First-principles data

compound  symmetry  case  functional  remark  result
SiC  P63mc  O on Si's site at the double Shockley stacking fault (6,2) on (0001), 4H polytype, Zhdanov numbers counted towards the Si face, charge 0, relative to its hexagonal site in the bulk  r²SCAN (VASP)  not checked against measurements  relative energy of the site in a cubic-stacked layer 0.9 Å from the fault centre towards the anion-terminated face 0.002 eV; relative energy of the site with local cubic stacking 1.6 Å from the fault midplane on the cation-face side 0.001 eV; relative energy of the site in a cubic-stacked layer 3.5 Å from the fault centre towards the anion-terminated face 0.010 eV; relative energy of the site with local cubic stacking 4.1 Å from the fault midplane on the cation-face side 0.002 eV; relative energy of the site with local cubic stacking 14.2 Å from the fault midplane on the cation-face side 0.024 eV
Cu (copper)  Fm3̄m, #225  solute element Sb at the (100)-oriented free surface, unreconstructed, with the step along [011], on the vicinal (9 -1 1) surface with terraces 11.4 Å wide, one Sb per 7.6 Å of step, relative to Sb in place of a top-layer Cu atom in the terrace's middle  RPBE on rescaled PBEsol geometries  not checked against measurements  substitutional site energy at a step-edge Cu position -0.20 eV; site energy of the solute embedded in the lower terrace in place of a top-layer copper atom at the step foot 0.50 eV; site energy as a step-attached adatom (extra Cu atom referenced to the bulk) -0.06 eV; energy of the terrace adatom site, with the extra Cu atom at its bulk chemical potential 0.15 eV
Ag  Fm-3m  Bi on Ag's site at the coherent twin boundary on (111), relative to its site in the bulk  r²SCAN (VASP)  not checked against measurements  segregation energy in a hexagonally stacked layer 0.0 Å from the fault centre -0.028 eV; E_seg (cubic stacking, 2.4 Å from the fault midplane) -0.016 eV; E_seg (cubic stacking, 4.8 Å from the fault midplane) -0.001 eV